Simulation summary

According to HSE12s, GaMoO<sub>4</sub>F (space group P4/nmm, tetragonal) (pressure: 4 GPa) has a lowest optical phonon at the zone centre (negative if imaginary) of -89.76 cm⁻¹.

At the r2SCAN level, ordered SrHf<sub>0.5</sub>Zr<sub>0.5</sub>O<sub>3</sub> (space group Pm, monoclinic) shows a lowest optical phonon at the zone centre (negative if imaginary) of 51.01 cm⁻¹.

According to HSE06+D3, SiSSe (space group Ima2) (at 2 GPa) has a lowest optical phonon at the zone centre (negative if imaginary) of 79.91 cm⁻¹.

At the SevenNet-0 (machine-learned potential) level, NbRu<sub>7</sub> (space group P-6m2, hexagonal) shows a lowest optical phonon at the zone centre (negative if imaginary) of -34.45 cm⁻¹.